harmonic transition-state theory on RPBE//rev-vdW-DF2 run on the reaction CH2CO* → CH2C* + O* on Ir(111) finished: log10 k_fwd (s⁻¹) at 200 °C = -1.5, log10 k_fwd (s⁻¹) at 300 °C = 1.1, log10 k_fwd (s⁻¹) at 400 °C = 2.8, log10(k_rev/s⁻¹) at 300 °C, per site at unit coverages = -0.4, log10 of the reactive sticking coefficient at 300 °C = -10.2